Computed values

1. dissociation of adsorbed AlI3 into adsorbed AlI2 and I on CO-precovered Al/Co-terminated CoAl(110) (6.6 CO/nm²), supercell area of 0.91 nm²: RPBE//rev-vdW-DF2 (remark: the saddle has no imaginary mode on a rigid slab; the layer rearranges into a higher form than its reference, and a lower one may exist; the reactant is unbound in this method, so this means little) activation barrier relative to the adsorbed reactant 1.20 eV
2. Pt(C2H5)F5* fragmentation step giving PtF5* + C2H5* on an Pt(111) slab: rev-vdW-DF2 (remark: this method missed its lab check; only an estimate, as no saddle converged) activation barrier relative to the adsorbed reactant 1.78 eV
3. reaction Ru(dmpd)2* → Ru(CH3C(CH)CHC(CH2)CH3)(dmpd)* + H* on Ru(10-15) precovered with 5.9 O per nm², 1.69 nm² cell, dmpd: 2,4-dimethylpentadienyl: optB88-vdW//rev-vdW-DF2 (remark: the same calculation in rev-vdW-DF2 missed its lab check on clean surfaces' barriers; the layer rearranges into a higher form than its reference, and a lower one may exist; the search may have missed a lower arrangement of the layer) activation barrier relative to the adsorbed reactant 0.55 eV, transition-state energy relative to the gas-phase reactant -2.17 eV
4. dissociation of adsorbed (CH3)3CNH2 into adsorbed (CH3)3CNH and H on (CH3)3CN-precovered Mo(110) (2.9 (CH3)3CN per nm²), supercell area of 1.75 nm²: optB88-vdW//rev-vdW-DF2 (remark: the same calculation in rev-vdW-DF2 missed its lab check on clean surfaces' barriers) activation barrier relative to the adsorbed reactant 0.91 eV, transition-state energy relative to the gas-phase reactant 0.33 eV
5. N2H4* → 2 NH2* on Cl-precovered Rh(211) (5.6 Cl/nm²), supercell area of 1.07 nm²: r2SCAN+rVV10//rev-vdW-DF2 (remark: the same calculation in rev-vdW-DF2 missed its lab check on clean surfaces' barriers; the slab's lower magnetic state isn't used) activation barrier relative to the adsorbed reactant 0.90 eV, reverse activation barrier from the separately adsorbed products 2.03 eV, TS energy shift, covered minus clean surface, gas-referenced 0.39 eV
6. the reaction SiH2CH3* → CH3* + SiH2* on Ni/Si-terminated NiSi(010) (axes b < a < c): RPBE//rev-vdW-DF2 (remark: a bond is so stretched that an adsorbate may be little more than its pieces) activation barrier relative to the adsorbed reactant 0.99 eV
7. the reaction Ir(MeCp)(chd)* → Ir(chd)* + (MeCp)* on Ir(211), chd: 1,3-cyclohexadiene: optB88-vdW//rev-vdW-DF2 (remark: the same calculation in rev-vdW-DF2 missed its lab check; an adsorbate's ring lies on the surface, and has nearly left its metal) activation barrier relative to the adsorbed reactant 0.89 eV
8. MoSi2(110) surface step MoI2(a) → MoI(a) + I(a) (tetragonal phase, Mo/Si-terminated): optB88-vdW//rev-vdW-DF2 (remark: the same calculation in rev-vdW-DF2 missed its lab check; the saddle has no imaginary mode on a rigid slab) activation barrier relative to the adsorbed reactant 0.76 eV